DFT results

At the rev-vdW-DF2//r2SCAN+rVV10 level, tricarbonyl(2,3-dimethylbutadiene)ruthenium adsorbed on a full inhibitor layer of pyridine (bound by pyridine → C5H4N* + ½ H2; 4.5 per nm²), less one molecule per cell, on clean TiN(100) (cell footprint 1.78 nm²) (remark: not checked against measurements; its electronic state is in doubt) shows a molecular adsorption energy, E(surface + molecule) − E(surface) − E(molecule) of -0.40 eV.

According to RPBE//rev-vdW-DF2, AlH$_{3}$Cl adsorbed on the Al/Ir termination of IrAl(110) (remark: the same calculation in rev-vdW-DF2 missed its lab check; a bond is so stretched that an adsorbate may be little more than its pieces) has a formation energy E$_{f}$ with respect to solid aluminum and gaseous HCl and H$_{2}$ of -3.07 eV.